Computed values

At the PET-OMAD-S (machine-learned potential) level, ScGa5N6 [Cm] shows a V/N of 11.8 Å^3/atom.

At the PET-OMat-S+D3(BJ) (machine-learned potential) level, orthorhombic ordered AlP0.4As0.6 [Imm2] shows a bulk modulus of 79 GPa.

According to PET-MAD-S 1.6 (machine-learned potential), tetragonal Zr6Ti4AgPd [I4/mmm] has a V/N of 20.1 Å^3/atom.

At the DFT-HSE06 level, antiperovskite Sr3SnO [Pm-3m] shows a V/N of 27.3 Å^3/atom.

At the r2SCAN+D4+SOC level, orthorhombic HgP2 [Pna21] shows a directional harmonic mean hole mass ⟨1/mh*⟩⁻¹ of 0.443 m0.

According to SOGGA, orthorhombic ZrCu2Ni2Ga [Imm2] has an E_f of -0.34 eV/atom.

At the DFT-PBEsol level, MgAg2GeTe4 [I-42m] shows a frequency of the lowest Γ-point optical mode (negative values denote imaginary frequencies) of 27.39 cm^-1.

At the DD-r2SCANH level, KB2SbO6 [R-3] shows a theoretical band gap Eg of 7.78 eV.

At the DFT-PBEsol level, monoclinic MgBe2Se3 [Cc] shows a S-wave velocity of the polycrystalline material of 2.876 km s⁻¹ and a Debye temperature ΘD from the average sound velocity of 354.1 K.

According to WC, tetragonal Ti3Au [P4/mmm] (+1% biaxial strain in the (001) plane) has a DOS within ~0.2 eV of EF of 1.036 states/eV per atom and a mean magnitude of the group velocity on the Fermi surface of 2.055 10⁵ m/s.

According to vdW-DF2, rhombohedral ordered PbS0.75Te0.25 [R3m] has a V/N of 38.3 Å^3/atom.

According to optB86b-vdW, tetragonal ScZrZn [P4/nmm] has a DOS within ~0.2 eV of EF of 0.958 states/eV per atom.

At the DFT-HSE06 level, RuCuP [F-43m] (remark: without LO-TO splitting) shows a highest-frequency Γ mode without LO–TO splitting of 360 cm^-1.

At the DFT-r2SCAN level, orthorhombic TaZr2Ge6 [C222] shows an EPC constant λ of 0.361 and a mean free path le of conduction electrons at 300 K of 9.654 nm.

At the HSE12 level, cubic Cd3Nd [Fm-3m] (remark: not the ground state; doubtful: the run may have ended in a false, metastable or unconverged electronic or spin state) shows a magnetization M of 1.01 μB per atom.

At the SCAN+rVV10 level, orthorhombic Rb2K3NaO2Te [Pmm2] (remark: doubtful: the cell isn't fully relaxed) shows a CBM effective mass of 0.44 m0.